- TiNbCN in P-6m2, no. 187: DFT-LDA DOS within ~0.4 eV of E_F 0.497 states/eV per atom
- InGaSb2 in P3m1, (11-20) surface, 8.9 Å film: DFT (PBEsol) avg. NN distance r_NN 2.682 Å, vertical distance between the film's topmost and bottommost nuclei 7.542 Å, minimum distance between any two atoms 2.616 Å